orthorhombic In₃BiS₂SeTe₃ in Imm2, orthorhombic by MACE-MPA-0 (machine-learned potential) (remark: doubtful: the cell and its end members may not have kept one structure) => enthalpy of mixing ΔH_mix from the Imm2 end members In₄S₂SeTe₃ and Bi₄S₂SeTe₃ 4.185 meV/atom